With G0W0@HSE06, we obtain for Ba2Li2O3 [I4/mmm] a smallest direct quasiparticle gap from G0W0 on top of HSE06 of 4.65 eV and an E_g^dir − E_g (HSE06+G0W0) of 0.24 eV. Calculations on Rb3SeS2 [P-62m] with G0W0@HSE06 yield a smallest direct quasiparticle gap from G0W0 on top of HSE06 of 3.96 eV and an E_g^dir − E_g (HSE06+G0W0) of 0.24 eV.